First-principles data

calcium antimonide (CaSb) (P6₃/mmc), (112̄0)-oriented surface, 14.2 Å thick by GGA-PBEsol (remark: doubtful: the k-mesh, or the interpolation on it, may be too coarse) -> E_surf 0.59 J/m²
intermetallic Ir₃PtGa₄ (P4/mmm), (1 1 0)-oriented surface, 6.2 Å thick by MACE-MPA-0 (machine-learned potential) -> E_surf 1.28 J/m²
intermetallic HfTiCu₃ (P4/nmm), (1 0 0)-oriented surface, 9.5 Å thick by HSE (remark: doubtful: it includes the strain energy of another functional's geometry) -> E_surf 2.10 J/m²
Pb₄SnSe₂Te₃ (Cm), (0 1 0)-oriented surface, 8.9 Å thick by GGA-PBEsol -> E_surf 0.33 J/m²